Simulation summary

crystal & symmetry & system & functional & remark & conduction-band effective mass [m_0] \\
\hline
NaHgSe & C2/m & - & PBEsol & doubtful: it relaxed to a cell whose proportions differ from the given one's by over 8% & 0.22 \\
Pb5S2I6 & C2/m & 2D form, 1-layer & vdW-DF-cx & - & 0.40 \\
BaTiS4 & C2/c & - & PBEsol & doubtful & 2.37 \\
ordered CdTe0.125Se0.5S0.375 & Cm & - & r2SCAN & - & 0.11 \\
WSTe & Pm & sheet, 1 layer & optB88-vdW & - & 0.37 \\
2H-MoSSe & P63mc & 2D form, 2 monolayers & r2SCAN+D3(BJ) & - & 0.49 \\
Sn2GeZnO4 & Pm & - & SCAN+rVV10 & - & 0.34 \\
HfSn2S6 & C2/m & - & rev-vdW-DF2 & - & 0.67 \\